When dicarbonyl(methylcyclopentadienyl)(nitrosyl)molybdenum adsorbed on a full inhibitor layer of butanethiol (bound by BuSH → C4H9S* + ½ H2; 6.1 per nm²), less one molecule per cell, on clean W(110) (1.48 nm² cell) is calculated with r²SCAN+rVV10 (remark: it binds more strongly between the inhibitors; the reference layer relaxed to a lower form), the shortest carbon–hydrogen distance, from the molecule to an inhibitor is 2.64 Å, the h(Mo) of the precursor above the uppermost heavy atom of the unperturbed layer is 1.8 Å and the net molecular charge in the adsorbed state (Bader partitioning) is -0.17 e.